Computed values

Pd₂Au₃CuSn₆ (P-3m1, #164), (10-10)-oriented surface, 7.2 Å film by r²SCAN+SOC -> work function 4.30 eV
Fe₃CoNi₆ (P2₁/m, #11), (010)-oriented surface, 4.0 Å film by PBEsol -> work function 5.07 eV
MgPdAu6 (I4/mmm), (100) surface, 8.0 Å film by HSE06 -> work function 4.58 eV
MnIr₅ (Cmmm, #65), (010)-oriented surface, 11.4 Å film by PBEsol -> work function 5.44 eV
Cr₄N (Fdd2, #43), (010)-oriented surface, 6.9 Å film by HSE06 -> work function 3.63 eV
ScHfAu₄ (C2/m, #12), (010)-oriented surface, 5.3 Å film by r2SCAN -> work function 4.09 eV
NiCu₅ (P-3m1, #164), (11-20)-oriented surface, 3.8 Å film by r²SCAN+rVV10 -> work function 4.50 eV
TiWMoAl (F-43m, #216), (110)-oriented surface, 6.6 Å film by rev-vdW-DF2 -> work function 4.73 eV
HfZrNb₂Si₂ (I4mm, #107), (100)-oriented surface, 5.7 Å film by HSE06 -> work function 3.87 eV
Co₆GaAl₅ (Cmmm, #65), (010)-oriented surface, 6.0 Å film by r2SCAN -> work function 4.89 eV
Nb₂Co₇ (C2/m, #12), (001)-oriented surface, 11.7 Å film by HSE06 (remark: doubtful: the cells may be in different spin or electronic states, so their differences needn't come from the stated change) -> work function 4.57 eV
Y₄Al₂O, (100)-cut slab, about 11 Å thick (on the ordered crystal's own axes), with Sc for the outermost Y by HSE12s (remark: doubtful: this k-mesh is coarse for a metal) -> work function 3.14 eV